| formula | space group | case | functional | remark | result |
|---|---|---|---|---|---|
| In4GaP4Sb | R3m | - | PET-MAD-S 1.6 (machine-learned potential) | - | G_VRH 28.85 GPa; E_VRH 74.74 GPa; elastic modulus C11 101.4 GPa; elastic modulus C12 40.69 GPa; elastic modulus C13 35.77 GPa; elastic modulus C33 121.7 GPa |
| tetragonal CdPbTe2 | P4/mmm | - | WC | - | density of states within about 0.2 eV of the Fermi energy 0.264 states/eV per atom; average band velocity magnitude at E_F 5.107 10⁵ m/s |
| Cs2SiH6 | Fm-3m | +1% uniaxial strain along [001] | HSE06 | - | calculated E_g 3.38 eV |
| monoclinic C13H10N4O5 | C2 | (010) plane strained biaxially by +3% | rVV10 | doubtful | harmonic mean of the directional hole effective masses 4.699 mₑ |
| cubic Al3S4 | Fd-3m | - | OFR2 | - | average volume per atom 17.9 Å³/atom |
| trigonal Cu6Hf2TaAs6 | P-31m | - | SOGGA11 | doubtful: it includes the strain energy of another functional's geometry | E_form -0.46 eV/atom |
| tetragonal CoAl2 | I4/mmm | - | r2SCAN | doubtful: a missing or small moment may come from starting with too little spin, or none | average volume per atom 12.5 Å³/atom |
| ZrTiFe2Ir2Ga2 | P-4m2 | - | MACE-MPA-0 (machine-learned potential) | - | elastic modulus C44 102.9 GPa; Poisson's ratio (Hill) 0.326; longitudinal wave velocity of the polycrystalline aggregate 4.917 km s⁻¹; transverse wave speed c_T in a polycrystalline solid 2.497 km s⁻¹; Debye temperature from elastic wave velocities 341.8 K |
| hexagonal ZrTi7S8 | P-6m2 | - | PET-MAD-S 1.6 (machine-learned potential) | - | E_form -1.69 eV/atom |
| Cd5S3SeTe | R3m | at 2 GPa | WC | - | calculated E_g 0.00 eV |
| tetragonal Ca2Ni4AgSb3 | P-4m2 | - | r2SCAN | - | density of states within about 0.2 eV of the Fermi energy 0.517 states/eV per atom |
| tetragonal Mg4CuGa | I422 | at 4 GPa | r2SCAN | - | a 6.446 Å; unit-cell parameter c 5.104 Å; density 3.609 g/cm^3; average nearest-neighbor distance 2.671 Å; shortest Ga–neighbor distance in the first coordination shell 2.552 Å; longest center-to-vertex distance in the Ga coordination polyhedron 2.731 Å |
| cubic FeAg3 | Pm-3m | - | r2SCAN+rVV10 | not the ground state | net magnetization 0.78 μB per atom |
| orthorhombic Mo3VSe8 | Pmm2 | - | rVV10 | - | average volume per atom 21.1 Å³/atom |
| monoclinic PdPt4 | C2/m | uniaxial [010] strain of -0.5% | PBEsol | - | density of states within about 0.2 eV of the Fermi energy 1.830 states/eV per atom; E_strained − E_unstrained 0.186 meV per atom; applied uniaxial stress (σ > 0 for tension) -1.059 GPa |
| monoclinic Mo2GeSe6 | C2/m | - | LDA | doubtful: it includes the strain energy of another functional's geometry | E_form -0.45 eV/atom |